{"compound": "TaVO5", "space_group": "#2", "method": "PET-OMat-S+D3(BJ) (machine-learned potential)", "ω_max(Γ) of the simulation cell [cm⁻¹]": 915.3, "ΔE_mix vs. C2/c Ta2O5 and C2/c V2O5 [meV per atom]": 12.35}
{"compound": "ScAgGa", "space_group": "#187", "system": "uniaxial [1-100] strain of +0.75%", "method": "DFT-PBEsol", "average volume per atom [A^3/atom]": 18}
{"compound": "VAu5", "space_group": "#10", "method": "DFT-PBEsol", "aggregate shear-wave velocity V_S [km/s]": 1.456, "elastic Debye temperature θ_D [K]": 192.2}
{"compound": "La3Y3InGa2Ge3", "space_group": "#5", "system": "(001) biaxial strain, ε_∥ = +3%, ε_⊥ = 0", "method": "HISS", "near-Fermi-level density of states (DOS, window half-width ≈ 0.4 eV) [states/eV per atom]": 0.563, "E_strained − E_unstrained [meV per atom]": 23.43, "mean biaxial stress (tension positive) [GPa]": 4.412}